DFT results

Q: What does PBEsol with ACBN0's U's give for WTeO6 (space group R-3, no. 148)?
A: The average ACBN0 Hubbard U on the p orbitals of the most electronegative anion is 8.3 eV.

Task: estimate the r²SCAN result for Ta3Ga2Si4 (131) (space group Fddd, no. 70).
Answer: work function 4.56 eV

Q: What does r²SCAN give for a neutral Mn monovacancy (VMn) in Mn3Al (space group I4/mmm, no. 139) (Mn-rich chemical potentials)?
A: The ΔEf is 1.79 eV.

Task: estimate the r²SCAN result for Sr2Ce4HfN8 (space group I4/mmm, no. 139).
Answer: calculated band gap Eg 0.69 eV

Q: What does r²SCAN give for Zr8O15 (space group Pmm2, no. 25)?
A: The ΔHf is -3.60 eV/atom.

Q: What does r²SCAN give for TlFe7Sc15GeS32 (space group Cm, no. 8)?
A: The mass per unit volume is 3.34 g/cc, the formation energy with respect to competing phases is 63 meV atom⁻¹ and the energy of cohesion is 5.04 eV/atom.

Q: What does r2SCAN+rVV10 give for Hf15N16 (space group P-3m1, no. 164)?
A: The net spin moment is 0.00 μB per atom.

Task: estimate the r2SCAN+rVV10 result for the (11-20) surface of 9R-SiC (space group R3m) (against: water).
Answer: IE (semilocal DFT) 6.07 eV and semi-local DFT electron affinity (EA) 3.44 eV
In the lab, SiC (4H, P63mc) shows an electron affinity of 3.8 eV (approximate value). In the lab, SiC (cubic, F-43m) shows an ionisation energy of 7 eV (photoemission threshold).